First-principles data

compound & symmetry & system & method & V/N [Å³/atom] \\
\hline
CdSe₁₋ₓSₓ (x = 0.371) & No. 216 & random substitutional alloy & r²SCAN+rVV10 & 27.1 \\